monoclinic intermetallic Fe$_{2}$PtNi (space group P2/m), +3% uniaxial strain along [010] | LDA | net magnetic moment μ 1.57 μ_B/atom
rhombohedral MoS$_{7}$Sn$_{3}$Te (space group R3m) | SevenNet-0 (machine-learned potential) (remark: without LO-TO splitting) | highest Γ-point phonon frequency 291 1/cm
Cs2PtH6 (space group Fm-3m) | HSE06@PBE | calculated bandgap 4.83 eV
MgCd2ZnO4 (space group P3m1), +1.2% biaxial strain in the (10-10) plane | GGA-PBE | energy difference ΔE with respect to the unstrained lattice 1.719 meV/atom | mean in-plane stress σ$_{∥}$ (positive = tensile) 1.627 GPa